At the GGA-PBEsol level, Ba4Cl3F5 [Pm] shows an elastic Debye temperature of 160.6 K.
At the GGA-PBE level, CdSiNSb [P3m1] shows a volume of 21.7 Å³/atom.
According to HSE06@PBE, the trirutile-type Ta2MgO6 (001) surface (18.5 Å film) has an ionization energy of 8.80 eV.
According to AM05, Fe8CN [Fm-3m] (remark: doubtful: it includes the strain energy of another functional's geometry) has an energy of mixing from Fe4N and Fe4C in the Pm-3m structure of 15.33 meV/atom.
According to SevenNet-l3i5 (machine-learned potential), neutral H at an interstitial site in θ-CuAl2 [I4/mcm] (24-atom cell, Al-rich) has a defect formation energy of 0.73 eV.
According to PBE+D3(BJ), SrRbCl3 [Cmcm] has a mean electron mass of 0.42 m_e.
At the r²SCAN level, the (110) surface of In [Im-3m] (7.9 Å film) shows a density of states within about 0.2 eV of the Fermi level of 0.499 states/eV per atom.
At the GGA-PBEsol level, neutral Li at an interstitial site in Ti2CaSrO6 [I-42m] (40-atom cell, from the pure elements) shows a defect formation energy of 0.80 eV.
At the GGA-PBEsol level, GaInSTe [Pmn21] (remark: without LO-TO splitting) shows a top optical phonon of 295 cm-1.
According to GGA-PBEsol, a neutral vacant Be site in chalcopyrite SnBeAs2 (32-atom cell) has a theoretical widest gap near the Fermi level of 0.320 eV and a theoretical gap between filled and empty levels of 0.000 eV.
At the GGA-PBE level, a neutral H vacancy (1-fold site) in BaTiTe2H2 [Pmm2] (under +0.75% of biaxial strain in the (100) plane (on the ordered crystal's own axes), 24-atom cell) shows a theoretical gap between filled and empty levels of 0.122 eV.
At the GLLB-SC level, ZnTe [F-43m] shows a theoretical smallest direct gap of 1.761 eV. In the lab, ZnTe (F-43m) shows a band gap of 2.3 eV (zincblende).
According to GGA-PBEsol, an atomically thin sheet of Cu4S3O (remark: doubtful: the cell and its end members may not have kept one structure) has an energy of mixing from CuO and CuS as such sheets of 46.16 meV/atom.
At the GGA-PBE level, a neutral Sr self-interstitial in CuSr2O3 [Immm] (30-atom cell, from the pure elements) shows a defect formation energy of 2.72 eV.
According to GGA-PBE, a neutral vacant S site (next to 1 Cd and 3 Zn) in ZnCdS2 [P3m1] (36-atom cell, from the pure elements) has a defect formation energy of 2.98 eV.
According to r2SCAN+D3(BJ), a sheet of BiSbSeTe2 [C2/m] (1 layer) has an electron affinity of 4.35 eV.
At the r²SCAN level, BiCu2SbS4 [Pmn21] shows a volume of 21.4 Å³/atom.
According to HSE06@PBE, the (010) surface of GaAl2As3 [Imm2] (12.1 Å film) has an electron affinity of 3.84 eV.
At the PET-MAD-S 1.6 (machine-learned potential) level, Pb4TeS3 [Pm-3m] shows a volume of 29.0 Å³/atom.
According to GGA-PBEsol, the WSiGe (0001) surface [P3212] (4.5 Å film) has a work function of 4.61 eV.
At the GGA-PBE level, MoWN2 [P3m1] (remark: doubtful) shows a mean Fermi velocity of 3.334 10⁵ m/s.
According to GGA-PBE, the BiNbLi2O6 (11-20) surface [R-3] (10.4 Å film) (remark: doubtful: it includes the strain energy of another functional's geometry) has a surface energy of 0.83 J/m2.
According to GGA-PBE, the SnZn2O4 (010) surface [Pbam] (4.9 Å film) has a surface energy of 0.39 J/m2.
According to PET-OMat-S (machine-learned potential), the Zn3S2Se (11-20) surface [P3m1] (7.7 Å film) has a surface energy of 0.35 J/m2.